Simulation summary

When Ruddlesden-Popper Sr5Ti4O13 with 1 Al for Ti and 1 Nb for Ti in 2 formula units (lowest arrangement found, stress-free, space group C2) is calculated with PBEsol (remark: not checked against measurements), the lowest zone-center optical phonon (44-atom cell, no LO-TO splitting) is 30 cm-1 and the highest zone-center optical phonon (44-atom cell, no LO-TO splitting) is 829 cm-1.
When In/F co-substituted rutile TiO₂ (1 Ti-site In and 1 O-site F per 16 f.u.) (energetically most favorable arrangement found, stress-free monoclinic cell (Cm)) is calculated with PBEsol (remark: not checked against measurements), the lowest zone-center optical phonon (48-atom cell, no LO-TO splitting) is 39 cm-1 and the highest zone-center optical phonon (48-atom cell, no LO-TO splitting) is 806 cm-1.
We ran PBEsol on the 8-formula-unit BaTiO₃ perovskite supercell with 2 Sr substituted for Ba and 2 Hf for Ti (one special quasirandom structure, stress-free, monoclinic Cm) (remark: not checked against measurements) and found that its lowest zone-center optical phonon (40-atom cell, no LO-TO splitting) is 60 cm-1 and its highest zone-center optical phonon (40-atom cell, no LO-TO splitting) is 847 cm-1.
We ran PBEsol on a (111) superlattice of perovskite BaTiO3 and CaTiO3 (2 and 2 cation planes in turn, stress-free, space group R3) (remark: not checked against measurements) and found that its lowest zone-center optical phonon (40-atom cell, no LO-TO splitting) is 93 cm-1 and its highest zone-center optical phonon (40-atom cell, no LO-TO splitting) is 799 cm-1.
When Zr-site co-substituted BaZrO₃ perovskite (1 In + 1 Ta, 8-f.u. cell) (most stable of the configurations tested, unstressed P-1 structure) is calculated with PBEsol (remark: not checked against measurements; its symmetry isn't settled), the lowest zone-center optical phonon (40-atom cell, no LO-TO splitting) is 15 cm-1 and the highest zone-center optical phonon (40-atom cell, no LO-TO splitting) is 796 cm-1.
We ran PBEsol on a rutile cell of 16 TiO₂ formula units in which 1 La and 1 Sb occupy Ti sites (space group P1, fully optimized lattice, most stable atomic arrangement found) (remark: not checked against measurements; the rutile cell is partly reconstructed; the rutile cell can't hold a distortion that may lower it) and found that its lowest zone-center optical phonon (48-atom cell, no LO-TO splitting) is 56 cm-1 and its highest zone-center optical phonon (48-atom cell, no LO-TO splitting) is 806 cm-1.
When perovskite BaTiO3 with 1 Ta for Ti and 1 N for O in 8 formula units (lowest arrangement found, stress-free, space group Cm) is calculated with PBEsol (remark: not checked against measurements), the lowest zone-center optical phonon (40-atom cell, no LO-TO splitting) is 96 cm-1 and the highest zone-center optical phonon (40-atom cell, no LO-TO splitting) is 863 cm-1.
When a rutile cell of 16 TiO₂ formula units in which 2 Al and 1 Mo occupy Ti sites (energetically most favorable arrangement found, stress-free monoclinic cell (Cm)) is calculated with PBEsol (remark: not checked against measurements), the lowest zone-center optical phonon (48-atom cell, no LO-TO splitting) is 54 cm-1 and the highest zone-center optical phonon (48-atom cell, no LO-TO splitting) is 847 cm-1.
When Sr-site co-substituted SrTiO₃ perovskite (1 Bi + 1 Na, 8-f.u. cell) (space group P1, fully optimized lattice, most stable atomic arrangement found) is calculated with PBEsol (remark: not checked against measurements; functionals give different space groups), the lowest zone-center optical phonon (40-atom cell, no LO-TO splitting) is 25 cm-1 and the highest zone-center optical phonon (40-atom cell, no LO-TO splitting) is 821 cm-1.